Computed values

Cd3SbBr3 (space group Pm)
functional: DFT-r2SCAN
mean distance from the Br site to its first shell of neighbours: 2.785 Å

RbZn2Br5 (space group C2)
functional: DFT-HSE06
mean distance from the Br site to its first shell of neighbours: 2.429 Å

C7H5BrO2 (space group P2_1)
functional: HSE06+D3
mean distance from the Br site to its first shell of neighbours: 1.901 Å

Pd4Te3SeBr8 (space group Cm)
functional: r²SCAN+D3(BJ)
mean distance from the Br site to its first shell of neighbours: 2.786 Å

CuIrBr6 (space group C2/m)
functional: rev-vdW-DF2
mean distance from the Br site to its first shell of neighbours: 2.466 Å

C7H4Br2O (space group P2_1)
functional: HSE06+D3
mean distance from the Br site to its first shell of neighbours: 1.877 Å